Computed values

ordered Sn0.5Ge0.5Te (No. 8), (010) surface, 4.3 Å thick film by HISS => electron affinity 3.83 eV
LiBa2AgP2 (No. 187), (11-20) surface, 11.1 Å thick film by r²SCAN => electron affinity 2.42 eV
SrHSBr (No. 186), (11-20) surface, 11.7 Å thick film by HSE => electron affinity 1.78 eV
CaHgBr2 (R-3m), (11-20) surface, 6.2 Å film by GGA-PBEsol => electron affinity 2.34 eV